Simulation summary

RbCu$_2$Cl$_3$ (Cmcm) by HSE06 -> calculated smallest direct gap 3.73 eV
La$_4$NiMn$_3$O$_{12}$ (R$\bar{3}$) by r2SCAN+rVV10 -> calculated smallest direct gap 0.60 eV
B2 sodium chloride by HSE06 -> calculated smallest direct gap 5.99 eV [experiment: NaCl (rock salt, Fm-3m): band gap = 8.75 eV (mostly low-temperature values)]
KLiS (P4/nmm) by r2SCAN+rVV10 -> calculated smallest direct gap 3.79 eV
Nb$_3$I$_7$ (P$\bar{1}$) by HSE06 -> calculated smallest direct gap 0.86 eV
sodium gallium hydride (I$\bar{4}$) by HSE06 -> calculated smallest direct gap 6.62 eV
barium iodate (C2/c), without spin polarization by PBE -> calculated smallest direct gap 3.57 eV
NaFeAs$_2$O$_7$ (C2) by r2SCAN+U -> calculated smallest direct gap 3.05 eV
germanium difluoride (P2$_1$3) by HSE06 -> calculated smallest direct gap 5.62 eV
CsCuS (P6$_3$/mmc) by HSE06 -> calculated smallest direct gap 1.72 eV
K5AuAs2 (P63/mmc) by HSE06 -> calculated smallest direct gap 1.10 eV, calculated E$_g$^SOC 1.00 eV
RaMgAcTaO$_6$ (R$\bar{3}$m) by HSE06 -> calculated smallest direct gap 5.40 eV
RbGd$_3$O$_4$F$_2$ (P$\bar{3}$m1) by r2SCAN+rVV10 -> calculated smallest direct gap 3.94 eV
LuCuMgS3 (Cmcm) by HSEsol -> calculated smallest direct gap 2.34 eV, ρ 5.77 g cm⁻³, energy relative to the most stable decomposition products 80 meV per atom
MgCdSiS$_4$ (I$\bar{4}$) by HSE06 -> calculated smallest direct gap 3.87 eV
Rb$_2$Pt$_3$Te$_4$ (R$\bar{3}$m) by HSE06 -> calculated smallest direct gap 1.77 eV
Ca$_2$FeN$_2$ (Ibam) by r²SCAN -> calculated smallest direct gap 0.56 eV
CaSnTeO$_6$ (P312) by HSE06 -> calculated smallest direct gap 4.84 eV
Th$_2$(CN$_2$)N$_2$ (P$\bar{3}$m1) by r2SCANh -> calculated smallest direct gap 3.08 eV, ρ 7.72 g cm⁻³
Y2Mg6S9 (P-31m) by PBE -> calculated smallest direct gap 2.52 eV
α-alumina (R$\bar{3}$c) by HSE06 -> calculated smallest direct gap 8.16 eV, ρ 4.00 g cm⁻³, energy relative to the most stable decomposition products -342 meV per atom [experiment: band gap = 8.75 eV (α, corundum), density = 3970 kg/m³, or 3.97 g/cm³ (hexagonal)]
RbCuF$_4$ (P4/mmm) by r²SCAN -> calculated smallest direct gap 1.18 eV
AgFeOBr$_2$ (Pmmn) by r2SCAN+U+rVV10 -> calculated smallest direct gap 1.20 eV
BaTa$_2$Se$_4$ (Cmm2) by HSE06 -> calculated smallest direct gap 0.99 eV
RbLiFe$_2$O$_4$ (P2$_1$) by r²SCAN -> calculated smallest direct gap 2.72 eV
CsNaSb$_2$ (C222$_1$) by HSEsol -> calculated smallest direct gap 0.72 eV, ρ 4.15 g cm⁻³
Mg$_3$WN$_4$ (Cmcm) by PBEsol -> calculated smallest direct gap 3.02 eV
AgInAl4Se8 (C2) by HSEsol -> calculated smallest direct gap 1.75 eV, ρ 4.58 g cm⁻³, energy relative to the most stable decomposition products 12 meV per atom
Sr$_3$Al$_2$As$_4$ (C2/c) by HSE06 -> calculated smallest direct gap 1.78 eV
H$_4$POBr (P1) by HSE06 -> calculated smallest direct gap 4.67 eV
rhombohedral BiAlO$_3$ (R3c) by HSE06 -> calculated smallest direct gap 4.09 eV
Cs2MgHgF6 (R-3m) by HSEsol -> calculated smallest direct gap 5.12 eV, calculated E$_g$^SOC 5.02 eV, ρ 5.78 g cm⁻³, energy relative to the most stable decomposition products 9 meV per atom